Calculated properties

- intermetallic ZrSn$_{2}$ in Fddd: DFT (LDA) (remark: doubtful: it includes the strain energy of another functional's geometry) formation energy -0.52 eV/atom
- ordered Ti$_{0.4}$Zr$_{0.6}$N in Immm: revPBE formation energy -1.79 eV/atom
- hafnium zirconium titanium nitride (HfZrTiN$_{3}$) in Imm2: DFT (r2SCAN) formation energy -1.89 eV/atom
- ordered Ga$_{1.5}$Al$_{0.5}$S$_{3}$ in R3: PET-OMat-S+D3(BJ) (machine-learned potential) formation energy -0.77 eV/atom
- intermetallic La$_{2}$Ni$_{2}$In in P4/mbm: DFT-PBE formation energy -0.46 eV/atom
- Ga$_{7}$As$_{4}$Sb$_{3}$ in R3: PET-OMAD-S (machine-learned potential) formation energy -0.22 eV/atom
- PbGeSe$_{2}$ in Pmc2$_{1}$: DFT (LDA) formation energy -0.33 eV/atom
- Hf$_{3}$SiO$_{8}$ in Immm: MACE-MPA-0 (machine-learned potential) formation energy -3.37 eV/atom
- TiOCl in Pmmn: PBE+D3(BJ) formation energy -2.38 eV/atom; vs expt.: formation enthalpy = -180 kcal/mol (298 K)
- ordered Sc$_{0.5}$Al$_{0.5}$N in R-3m: PET-OMat-S (machine-learned potential) formation energy -1.54 eV/atom
- vacancy-ordered double perovskite Cs$_{2}$PtI$_{6}$: PET-MAD-S 1.6 (machine-learned potential) formation energy -1.14 eV/atom
- ordered Mg$_{0.2}$Cd$_{0.4}$Zn$_{0.4}$Te in Imm2: PBE+D3 (remark: doubtful: it includes the strain energy of another functional's geometry) formation energy -0.42 eV/atom
- Fe$_{3}$Pt$_{3}$SbAs$_{2}$ in P-62m: DFT (r2SCAN) (remark: doubtful: it includes the strain energy of another functional's geometry) formation energy 0.05 eV/atom
- TiSn$_{2}$S$_{4}$Se$_{2}$ in C2/m, sheet, 1-layer-thick film: PBE+D3(BJ) formation energy -0.59 eV/atom
- RbAuS in Cmcm: DFT (r2SCAN) (remark: doubtful: it includes the strain energy of another functional's geometry) formation energy -0.90 eV/atom
- 2H-CdI$_{2}$, sheet, 1-layer-thick film: LAK (remark: doubtful: it includes the strain energy of another functional's geometry) formation energy -0.89 eV/atom
- intermetallic Sn$_{3}$Ag$_{4}$In$_{5}$ in Cm: DFT (r2SCAN) formation energy 0.03 eV/atom
- Al$_{3}$Ga$_{3}$AsP$_{5}$ in Cm: WC formation energy -0.48 eV/atom
- Zr$_{2}$CO in P4/mmm: DFT-PBE (remark: doubtful: it includes the strain energy of another functional's geometry) formation energy -1.73 eV/atom
- tantalum vanadium nitride (Ta$_{5}$VN$_{6}$) in P-6: BLYP formation energy -1.30 eV/atom
- rock-salt NbC in Fm-3m: DFT-PBE formation energy -0.62 eV/atom; vs expt.: formation enthalpy = -33.2 kcal/mol (298 K)
- SrHfZn$_{2}$Cd$_{2}$Sb$_{4}$ in P2/m: DFT-PBEsol formation energy -0.21 eV/atom
- SbI$_{3}$F$_{8}$ in P-1: SevenNet-l3i5 (machine-learned potential) (remark: doubtful: it includes the strain energy of another functional's geometry) formation energy -1.66 eV/atom
- Pb9Cd3Se4S2Te6 in C2/m: PET-OMAD-S (machine-learned potential) formation energy -0.42 eV/atom